| crystal | symmetry | system | method | remark | result |
|---|---|---|---|---|---|
| monolayer MoS2, with one top S in 16 missing | - | reaction TiCl4 → TiCl3* + Cl* (dissociative adsorption), 1.40 nm² surface cell | rev-vdW-DF2//r2SCAN+rVV10 | not checked against measurements; its electronic state is in doubt | reaction energy relative to the separated reactants 0.43 eV |
| bond scission in CH<sub>3</sub>OH* to give CH<sub>3</sub>* and OH* on Rh(111) with a pre-existing CH<sub>2</sub>CHCH<sub>2</sub> adlayer of density 3.0 nm⁻² | - | surface cell area 1.01 nm² | rev-vdW-DF2 | this method missed its lab check on clean surfaces' barriers; a lower path, on which other bonds change too, may exist; it binds differently on the clean surface | difference in gas-referenced transition-state energy between the covered and clean surfaces (covered − clean) 0.30 eV |
| Pd on Ti's site in amorphous TiSi | - | mean over sites | RPBE on r2SCAN geometries | not checked against measurements; a learned potential made the glass; some hops differ from the host atom's; other atoms move most in some hops; sites were chosen for an easy hop of the host's atom | vacancy-hop activation energy relative to Ti self-diffusion (migration barrier difference minus binding energy) -0.52 eV |
| SiH<sub>3</sub>N(CH<sub>3</sub>)<sub>2</sub>* dissociation to SiH<sub>2</sub>N(CH<sub>3</sub>)<sub>2</sub>* and H* on N(CH<sub>3</sub>)<sub>2</sub>-precovered (3.7 nm⁻²), Si-terminated C54-TiSi<sub>2</sub>(111) | - | surface cell area 1.36 nm² | r2SCAN+rVV10//rev-vdW-DF2 | the same calculation in rev-vdW-DF2 missed its lab check on clean surfaces' barriers; the layer rearranges into a higher form than its reference, and a lower one may exist; any barrier to entering the layer is left out | energy of the activated complex relative to the reactant in the gas phase 0.15 eV |
| ligand redistribution CuCl(g) + Ga(CH<sub>3</sub>)<sub>3</sub>(g) → Cu(CH<sub>3</sub>)(g) + Ga(CH<sub>3</sub>)<sub>2</sub>Cl(g) | - | - | ωB97X-D3(BJ) | - | r(Cu–Cl) of the reacting bond in the first reactant 2.08 Å; Cu-Cl Mayer BO (reacting bond, reactant 1) 0.94; Hirshfeld atomic charge on copper in reactant 1 0.42 e; internuclear distance of the reacting Ga–C bond in the second reactant 1.97 Å; MBO(Ga–C) for the reacting bond in the second reactant 1.03; net atomic charge of Ga in the second reactant from Hirshfeld analysis 0.52 e |
| the reaction CH2CH* → C2H2* + H* on Al-terminated NiAl(100) | - | - | optB88-vdW//rev-vdW-DF2 | not checked against measurements | surface reaction energy ΔE, each adsorbate in its own cell -0.40 eV |
| In–P oxidation by Br<sub>2</sub>(aq) in InP modeled as the In(OH)<sub>2</sub>(H<sub>2</sub>O)-PH<sub>2</sub> cluster | - | 3 additional explicit water molecules, 1 M etchant, stepwise oxidation | PBE0-D3(BJ)/SMD//B3LYP-D4 | this method missed its lab check; rough, as its top isn't a saddle; the metal has fewer neighbors than in many solids, so may react far more easily than its film; the metal may hold too few waters; ωB97M-V's barriers on metals are below measured ones | maximum Gibbs energy rise from the reactants or any minimum to a later transition state at 25 °C 13.9 kJ mol⁻¹; log10(k<sub>Eyring</sub>/s⁻¹) per bond at 25 °C with 1 mol/L etchant 10.4 |
| Mg-for-W substitution in amorphous W<sub>39</sub>Si<sub>23</sub>N<sub>38</sub> | - | site average | DFT (r2SCAN) | a learned potential made the glass | Bader charge of Mg 1.65 e; volume assigned to magnesium by Bader partitioning of the charge density 5.3 Å^3; local magnetic moment of Mg 0 Bohr magnetons; nearest-neighbor distance of Mg 2.08 Å |
| bare Cu2O(111) | - | reaction WF6 → WF5* + F* (dissociative adsorption), 1.24 nm² supercell | rev-vdW-DF2//r2SCAN+rVV10 | not checked against measurements; other bonds change too | reaction energy relative to the separated reactants -1.11 eV |
| Al<sub>2</sub>Pt | Fm-3m | C1 structure, uniaxially strained normal to (100) with the lateral cell frozen | DFT (r2SCAN) | - | relative change in volume ΔV/V<sub>0</sub> under 18% tensile strain 18.0 %; relative change in volume ΔV/V<sub>0</sub> under 21% tensile strain 21.0 %; relative change in volume ΔV/V<sub>0</sub> under 24% tensile strain 24.0 % |
| amorphous In-Ga-Zn oxide (In:Ga:Zn = 2:1:1) | - | Ga atom (bonded to 4 O; to 5 O without the defect; 2.24 Å from the defect) at an O vacancy (charge 0; the missing O was bonded to 1 In and 2 Ga; nearest metals In at 1.6 Å, Ga at 1.7 Å, Ga at 2.2 Å, Zn at 3.4 Å and Zn at 3.5 Å) | LAK on r2SCAN geometries | such values missed their lab check; a learned potential made the glass | ⁷¹Ga quadrupolar coupling constant C_Q 31.3 MHz |
| gas-phase dissociative ionization e⁻ + CoCp(vtms) → CoCp + SiMe3(vinyl)⁺ + 2 e⁻ | - | vtms: vinyltrimethylsilane | B2GP-PLYP-D3(BJ)//ωB97X-D3(BJ) | not checked against measurements; spin-contaminated | thermodynamic threshold energy at 0 K 10.65 eV |